Calculated properties

Compound & Symmetry & Case & Theory & Remark & Result & experimental value \\
\hline
AgCuSnSe3 & Cm & - & GGA-PBEsol & - & ΔEf -0.2 eV atom⁻¹ & - \\
LaNi2SiGe & Fmm2 & - & GGA-PBE & doubtful & density of electronic states g(E) within roughly 0.4 eV on either side of the Fermi level 0.741 states/eV per atom & - \\
MgZnO2 & P4/mmm & - & rigid-ion Morse (force field) & - & highest Γ-point phonon frequency of the simulation cell 661.3 cm-1; E_mix (ref. MgO and ZnO, both Fm-3m) 3.407 meV atom⁻¹ & - \\
bcc Fe & Im-3m & (001) surface, 7.2 Å film & GGA-PBE & - & work function 3.9 eV & work function 4.4 eV ((001) face, approximate value) \\
InGaAl2N4 & Pm & neutral indium-on-gallium antisite defect, supercell size: 32 atoms, reference: pure elements & LAK & doubtful: it includes the strain energy of another functional's geometry & formation enthalpy 1.8 eV & - \\
orthorhombic barium disilicide & - & nitrogen atom occupying a silicon lattice site (site 3 of 3), substituted fraction x = 1/16 & SevenNet-0 (machine-learned potential) & - & energy of substitution 0.2 eV & - \\
Nb2BP & P63/mmc & - & PET-MAD-S 1.6 (machine-learned potential) & - & ΔEf -1.0 eV atom⁻¹ & - \\
Li2NbBiO6 & R-3 & tungsten atom occupying a niobium lattice site, substituted fraction x = 1/4 & PET-MAD-S 1.6+D3(BJ) (machine-learned potential) & - & energy of substitution 0.9 eV & - \\
GaAlSb2(100) surface & P-4m2 & t_film = 6.5 Å & PBE+D3 & doubtful: it includes the strain energy of another functional's geometry & surface energy σ 0.7 J m⁻² & - \\
fluorite-type cobalt disilicide & Fm-3m & manganese atom occupying a cobalt lattice site, substituted fraction x = 1/8 & GGA-PBEsol & - & density of electronic states g(E) within roughly 0.4 eV on either side of the Fermi level 0.420 states/eV per atom; spin polarisation near the Fermi level -5.49 %; net magnetic moment of the simulation cell (spin only) 1.441 μ_B; largest local spin magnetic moment μ_spin 1.006 μ_B & - \\
Hf3C2N & Immm & - & GGA-PBEsol & - & mean bond length at the C site for 6-fold coordination 2.282 Å & - \\
Ge7C & C2/m & neutral germanium vacancy (site 1 of 5), 32-site supercell & DFT-LDA & - & density of electronic states g(E) within roughly 0.4 eV on either side of the Fermi level 0.174 states/eV per atom & - \\
Mn6Fe6Ga2AsP & I-42m & - & SevenNet-l3i5 (machine-learned potential) & - & volume per atom 12 Å³ per atom & - \\
TiPN3 & Amm2 & neutral phosphorus vacancy, supercell size: 30 atoms, reference: pure elements & GGA-PBE & doubtful: it includes the strain energy of another functional's geometry & formation enthalpy 4.3 eV & - \\
Ti2CN(110) surface & P4/mmm & t_film = 8.5 Å & MACE-MPA-0 (machine-learned potential) & - & surface energy σ 2.0 J m⁻² & - \\
ZrNb3C4 & R-3m & phosphorus atom occupying a carbon lattice site (next to 3 Nb and 3 Zr), x_P = 25% & LAK & - & density of electronic states g(E) within roughly 0.4 eV on either side of the Fermi level 0.387 states/eV per atom & - \\